DFT results

When Zr3Ni4Sb2As2 (Fmm2) is calculated with DD-PBE0, the calculated widest gap near the Fermi level is 0.701 eV and the calculated gap between filled and empty levels is 0.701 eV.